First-principles data

Compound; Symmetry; System; Theory; Remark; Result
4H-SiC:Bi (P63mc, [Bi] = 1.3×10²¹ cm⁻³, 2.78% of C sites); -; periodic array of neutral dopants, site beside 4 Si (hexagonal), at the undoped r2SCAN lattice, site symmetry 3m, no spin-orbit coupling; HSE06 on r2SCAN geometries; "not checked against measurements; another form is close in energy, and other methods may prefer it; unreliable, as the coarse k-mesh may polarize the carriers falsely; dopant states pin the Fermi level, so the carrier count is an estimate"; CBM exchange splitting ΔEex (minority − majority) 0.084 eV
N on Si's site near the interface of pseudomorphic Si0.75Ge0.25 on Si(001); -; 2.4 Å into the Si from interface 1, at a site bonded to 4 Si; TASK; "one site in one model; the same calculation in HSE06 missed its lab check"; U_eff = E(q+1) + E(q−1) − 2E(q) at q = 0 0.67 eV
adsorbed W monomer on Ti(0001) stretched biaxially by 3%; -; -; RPBE; "not checked against measurements; functionals disagree on its spin"; ΔE_hop, easy direction 0.142 eV
wurtzite AlN; P63mc; Ti on Al's site next to Zr on Al's site, charge +1, spin 1/2, about Cs symmetry, nucleus: Al with 4 N at 1.88 to 1.93 Å, 3.0 Å from the atom with the most spin; PBEsol on HSE06 geometries; the isotropic part lacks core polarization; "²⁷Al isotropic hyperfine coupling constant 26.1 MHz; b(²⁷Al) = (A∥ − A_iso)/2 0.97 MHz"